RPBE ΔSCF on r2SCAN+rVV10 geometries gives a C atom (in C14H17Ru; bonded to H, 2 C and Ru, and to Ru of the surface) of the adsorbed product of the step Ru(EtCp)2 → C14H17Ru* + H* (Ru(EtCp)2 dissociates at a C-H bond of an ethyl's CH3) on Ru(0001), with a quarter layer of O in hcp hollows (2×2) (coverage 0.99 per nm²) (remark: not checked against measurements; the product may have lower forms) a core-level C 1s binding-energy shift (relative to C bonded to H, 2 C and Ru in gaseous Ru(EtCp)2, the lower in binding energy of 2 such, after adding the adsorbate-free surface's work function) of -0.21 eV. r2SCAN ΔSCF on r2SCAN+rVV10 geometries predicts that a C atom (in C4H13N2O3Si; bonded to 2 H, N and O) of the adsorbed product of the step O-SiH(NMe2)2* + O3 → O-SiH(NMe2)(NMeCH2-OOOH)* (earlier: SiH(NMe2)3 binds at O-H and loses NMe2 as HNMe2) on (101) surface of α-cristobalite SiO2 with a single-silanol density of 4.9 nm⁻² (θ = 0.61 nm⁻²) (remark: not checked against measurements; the product may have lower forms) has a ΔE_B(C 1s) relative to gas-phase 3DMAS (C bound to 3 H and N) of 1.82 eV, a ΔBE_initial(C 1s) vs. C bonded to 3 H and N in SiH(NMe2)3(g) of 2.52 eV and a final-state contribution to the C 1s core-level shift vs. C bonded to 3 H and N in gas-phase SiH(NMe2)3 of -0.70 eV.